Computed values

Cleavage through a sheet of Mo on Ru sites in the (0001) plane of Ru (space group P63/mmc) (3.95 Mo per nm² or 1 per 4 primitive cells of the plane, neutral cell, cut between atomic planes 2.13 Å apart) was studied in r2SCAN (remark: not checked against measurements), where its change in the work of rigid separation from the pure host value, per molybdenum atom equals 0.07 eV, its peak tensile stress in unrelaxed cleavage equals 39.6 GPa and its peak traction change Δσ_max/σ_max,0 relative to the pure crystal equals -0.1 %.